Crystal & Symmetry & Case & Theory & Average outward movement of the atoms coordinating the defect site [Å] & Maximum host-atom displacement [Å] \\
\hline
Mg7Zn & P-6m2 & neutral Mg-on-Zn antisite, 48-atom cell & r²SCAN & 0.059 & 0.061 \\